| crystal | system | method | harmonic frequency ω [cm-1] |
|---|---|---|---|
| Si(001)-2x1 with a chemisorbed H layer | band of the scissor of GeH2 bonded to two Si (one mode per cell) at the reacting site before the step H* + H* → H2(g) (with one atom from each of two neighbouring top atoms that aren't dimerised (SiH-H and GeH-H); each site atom also has an outer H), in-plane cell area of 2.4 nm² | rev-vdW-DF2 | 814 |